DFT results

HSE06 run on SnAg2Se3 (Imm2, #44), substitutional Sb impurity at the Sn site finished: transition level above valence band (+1/0) = 0.03 eV, transition level below conduction band (+1/0) = 0.08 eV
HSE06 run on CaAl2Si2-type Mg2BaAs2 (P-3m1, #164), As self-interstitial (remark: further charges may be stable) finished: transition level above valence band (+3/+2) = 0.33 eV, transition level below conduction band (+3/+2) = 1.34 eV, transition level above valence band (+2/+1) = 0.42 eV, transition level below conduction band (+2/+1) = 1.25 eV, transition level above valence band (+1/0) = 0.99 eV, transition level below conduction band (+1/0) = 0.68 eV
HSE06 run on cubic barium fluoride, F self-interstitial (remark: further charges may be stable) finished: transition level above valence band (0/-1) = 1.63 eV, transition level below conduction band (0/-1) = 7.14 eV
HSE06 run on Mg2PN3 (Cmc21), O on N's site, site 8b at 0.14 0.2 0.55 finished: transition level above valence band (+1/-1) = 3.44 eV, transition level below conduction band (+1/-1) = 1.62 eV